DFT results

crystal, symmetry, case, method, E_coh [eV per atom]
Pt2Si, I4/mmm, on the r2SCAN structure, RPA, 5.87